Computed values

crystal  space group  case  theory  result
D022 TaPd3  I4/mmm  Ag substituting for Pd (site 2 of 2), 1 in 27  HSE  density of states within about 0.4 eV of the Fermi level 0.280 states/eV per atom
WZrPdSe₆  Cm  two-dimensional crystal, number of layers: 2  rVV10  density of states within about 0.2 eV of the Fermi level 0.286 states/eV per atom
fluorite-type platinum dialuminide  Fm3̄m  substitutional Sb impurity at the Al site, site fraction 1/16  MACE-MPA-0 (machine-learned potential)  substitution energy 1.08 eV
mercury polonide  P3₁21  (101̄0) slab, slab thickness = 13.3 Å  HSE  computed smallest direct gap 0.617 eV